Simulation summary

## trimethyl(pyrrolidino)silane adsorbed on TiN(111), with a full layer of O in the places of the next N, molecular adsorption, coverage 1.08 nm⁻²
rev-vdW-DF2 results
remark: an idealized termination; a bond of the surface opens
shortest bond from adsorbate N to surface Ti: 2.10 angstrom

## NO adsorbed on bare C54-TiSi2(001), coverage 0.64 per nm², intact
r2SCAN+rVV10 results
remark: the thin slab distorts; the surface is metastable, as it has a lower form; at best metastable, as a reacted form is lower in r2SCAN+rVV10
shortest bond from adsorbate N to surface Ti: 2.09 angstrom
shortest bond from adsorbate O to surface Ti: 1.93 angstrom
shortest bond from adsorbate N to surface Si: 1.87 angstrom
maximum adsorption-induced N–O bond length change: 0.248 angstrom